{"compound": "gas-phase reaction HfCpCl3 + Si(OH)(OSiH3)3 → HfCp(OH)Cl2 + SiCl(OSiH3)3", "system": "second reactant: a molecular model of a lone silanol; surface modeled: silica", "method": "ωB97M-V//ωB97X-D3(BJ)", "remark": "not checked against measurements", "reaction free energy ΔG at 200 °C and 1 bar [kJ mol⁻¹]": 40.7, "reaction free energy ΔG at 300 °C and 1 bar [kJ mol⁻¹]": 41.0, "reaction free energy ΔG at 400 °C and 1 bar [kJ mol⁻¹]": 41.3}